Calculated properties

According to RPBE on rescaled rev-vdW-DF2 geometries, O absorbed interstitially just under the (111) surface of Pd (least strongly bound atom of the O adlayer (15.1 nm⁻², 9 per cell), lowest-energy site at a depth of 2.15 to 4.3 Å, other adatoms remaining on the surface) (remark: the same calculation in rev-vdW-DF2 missed its lab check on pure metals; metastable, as a structure with a displaced host atom lies over 1 eV lower; reference state: metastable, as a structure with a displaced host atom lies over 1 eV lower) has a relative energy vs. surface O of -0.57 eV.